Formula & Space group & System & Functional & Result \\
\hline
CrTi2O5 & P-1 & - & r2SCAN+U & mass per unit volume 4.48 g/cm³; formation energy with respect to competing phases -1 meV/atom \\
GaNa3As2 (101) & Ibam & - & r2SCAN & E_surf 0.4 J/m² \\
W3MnRb8O16 & Pm & - & r2SCAN+U & calculated lowest direct bandgap 0.63 eV \\
CoNiGaSnGe & P3m1 & (0001) surface, no spin & r2SCAN & E_surf 0.6 J/m² \\